First-principles data

compound & space group & system & theory & remark & result \\
\hline
Be3 Ga2 O18 Si6 & C2 & - & r2SCAN & - & bulk modulus K 66 GPa \\
Al6 Ni3 Ru2 & Immm & - & r2SCAN & - & total magnetic moment per atom 0.00 μB per atom \\
GaAlTe2 & P63mc & - & r2SCAN+rVV10 & - & formation enthalpy -0.44 eV atom⁻¹ \\
(001) Ag1 In1 Se3 Zn1 surface & Cm & - & r2SCAN+rVV10 & - & surface energy γ 0.52 J m-2 \\
(021) orthorhombic gadolinium scandate surface & - & - & r2SCAN & - & surface energy γ 1.62 J m-2 \\
N3 Re4 Ta1 & P-6m2 & neutral N vacancy (VN) & r2SCAN & - & vacancy-induced change in total magnetic moment 0.00 μB \\
B8 Ba24 F1 O24 P7 & Cm & - & r2SCAN & - & atomic volume 22.6 A^3/atom \\
Mn8 O40 Pd1 Si15 & P-1 & - & r2SCAN+U & the magnetic order is undecided & max. atomic moment 4.20 μB; saturation magnetisation μ_0M_s 0.00 T; energy advantage of parallel spin alignment over the best alternative arrangement -1.9 meV per magnetic atom \\